First-principles data

hybrid DFT (HSE06) predicts that KNa2P (potassium sodium phosphide) (Fm-3m) has a calculated bandgap energy of 1.72 eV.

hybrid DFT (HSE06) gives NaBaSrO6I (F-43m) a calculated bandgap energy of 3.62 eV.

HSE12s predicts that the (001) surface of Hf2CrN3 (Immm) (9.2 Å film) has a calculated bandgap energy of 0.00 eV.

hybrid DFT (HSE06) predicts that Rb2MgIBr3 (C2/m) has a calculated bandgap energy of 4.39 eV.

hybrid DFT (HSE06) gives the (010) surface plane of Ti-Nb-Ni compound TiNbNi (Ima2) (6.1 Å thick) a calculated bandgap energy of 0.00 eV.

hybrid DFT (HSE06) gives the Ti-Cu-Ni-Al compound TiCuNiAl (F-43m) a calculated bandgap energy of 0.00 eV.

TASK gives MgMnBi2S4Br2 (C2/m) (remark: not the ground state) a calculated bandgap energy of 2.44 eV.

DFT (LDA) gives the (100) surface of TiTa (P4/nmm) (11.4 Å film) a calculated bandgap energy of 0.00 eV.

GW (G₀W₀@r2SCAN) gives HfZr2TiO8 (hafnium zirconium titanium oxide) (C222) a calculated bandgap energy of 4.98 eV.

DFT (r2SCAN) gives the (11-20) surface plane of ZrTiB4 (zirconium titanium boride) (P6/mmm) (9.3 Å thick) a calculated bandgap energy of 0.00 eV.

HSEsol predicts that Cd4ZnSTe4 (C2) has a calculated bandgap energy of 1.33 eV.

vdW-DF-cx predicts that the (110) surface plane of Ta-W-Mn compound Ta2WMn (P4/mmm) (11.0 Å thick) has a calculated bandgap energy of 0.00 eV.

hybrid DFT (HSE06) gives the (11-20) surface plane of Ru-Pt-Ni-Al compound Ru2PtNiAl4 (R-3m) (10.5 Å thick) a calculated bandgap energy of 0.00 eV.

DFT (LDA) predicts that SbGaTe3 (P2_1/m) (remark: doubtful: the gap is so narrow that the bands may be crossed or inverted) has a calculated bandgap energy of 0.12 eV.

hybrid DFT (HSE06) predicts that CaSb2O4 (C2/m) has a calculated bandgap energy of 3.16 eV.

hybrid DFT (HSE06) predicts that In2GeS (110) (I-42d) (4.2 Å thick) has a calculated bandgap energy of 1.89 eV.